Calculations on TaSbO5 (space group I4mm) (at 20 GPa) with PBE0 yield a calculated smallest direct gap of 3.696 eV. Calculations on matlockite-type SrFCl (space group P4/nmm) with optB88-vdW yield a calculated smallest direct gap of 5.944 eV. Calculations on In2AlAs3 (space group I-4m2) (lattice fixed to that of In2AlP3) with PBE0@PBE yield a calculated smallest direct gap of 2.355 eV. With DFT (PBE), we obtain for cubic perovskite KNbO3 (biaxially strained by +1% in the (001) plane) a calculated smallest direct gap of 2.173 eV.